DFT results

MAX-phase Nb2GaC (+0.75% (0001) biaxial strain) was studied in PBEsol, where its electronic density of states near the Fermi level (within about 0.2 eV) equals 0.433 states/eV per atom, its strain energy equals 1.503 meV per atom and its avg. in-plane stress (+ = tension) equals 2.243 GPa.
Within PBEsol, Be4SO3 (Amm2, #38) is found to have a longitudinal wave velocity of the polycrystalline aggregate of 9.861 km s⁻¹, a v_t (polycrystal) of 5.574 km s⁻¹ and an elastic-constant Debye temperature T_D of 892.9 K.
Within WC, SrMgLa2 (Fm-3m, #225) is found to have a calculated band gap E_g of 0.0 eV.
Sc2TiO (Cmmm, #65) (same cell size and shape as Sc2ZrO) was studied in HISS, where its calculated band gap E_g equals 0.0 eV.
Within r2SCAN, MgAu3 (I4/mmm, #139) is found to have a phonon-induced electrical resistivity parallel to the basal plane at 300 K of 6.263 μΩ cm, a phonon resistivity ρ_ph parallel to c at T = 300 K of 5.179 μΩ cm, a λ_ep of 0.325 and an electron mean free path (EMFP) at 300 K of 16.73 nm.
Within SCAN+rVV10, CdHgTe2 (Pmn2_1, #31) is found to have a formation energy of -0.2 eV per atom.
Within r2SCAN, KNaZn2Sb2 (P-3m1, #164) is found to have an electron effective mass of 0.09 m_0.
Within MACE-MPA-0 (machine-learned potential), Zr2Mg3Ge (Pmm2, #25) is found to have an atomic volume of 21 A^3/atom.
Within rVV10, TaZrMoS6 (P3m1, #156) is found to have a minimum optical phonon frequency ω_min at the Γ point (imaginary modes negative) of 18.84 cm^-1.
Within PBEsol, Mg3ScAg4 (P4/mmm, #123) is found to have a calculated band gap E_g of 0.0 eV.
Cu2CdSnSeTe3 (Cm, #8) (uniaxial [010] strain of +3%) was studied in PBEsol, where its atomic volume equals 28 A^3/atom.
Within BLYP, AuPN2 (I-42d) is found to have an atomic volume of 12 A^3/atom.
MgHg3Te4 (R3m, #160) was studied in r2SCAN, where its atomic volume equals 35 A^3/atom.
TiIr5P (P4/mmm) (on the lattice of TiPt5P) was studied in r2SCAN, where its ⟨d_NN⟩ equals 2.549 angstrom and its first-shell ⟨d⟩ at the Ir site equals 2.651 angstrom.
Within HSE06+D3, TeBr3 (Cm, #8) (P = 1 GPa) is found to have a calculated minimum direct band gap of 2.938 eV.
In3SbTe2 (Immm, #71) (P = 2 GPa) was studied in PET-OMat-S (machine-learned potential), where its minimum optical phonon frequency ω_min at the Γ point (imaginary modes negative) equals 32.98 cm^-1.
Within HSE06, NbSi3C4 (P3m1, #156) is found to have a calculated band gap E_g of 0.0 eV.
BaSr2Tl3S3Cl3 (Cm, #8) (+1% (001) biaxial strain) was studied in PBEsol, where its static ε_r equals 11.
Within Stillinger-Weber (force field), HgZnSe2 (Cm, #8) (P = 2 GPa) (remark: without LO-TO splitting) is found to have a maximum zone-center phonon frequency (no LO-TO splitting) of 328 cm^-1.
Within PBEsol, Hg2Zn3SSe4 (R3m, #160) (same cell size and shape as Cd2Zn3SSe4) is found to have a calculated band gap E_g of 0.0 eV.
AlGaPBi (Cc, #9) was studied in PET-MAD-S 1.6 (machine-learned potential), where its formation energy equals -0.2 eV per atom.
Within HSE06, Mn3AuN (P-4m2, #115) is found to have an atomic volume of 14 A^3/atom.
Within B1WC, In6PAs5 (C222, #21) is found to have a calculated band gap E_g of 0.4 eV.
PdAuCu (I4mm, #107) was studied in SevenNet-l3i5 (machine-learned potential) (remark: without LO-TO splitting), where its maximum zone-center phonon frequency (no LO-TO splitting) equals 186 cm^-1.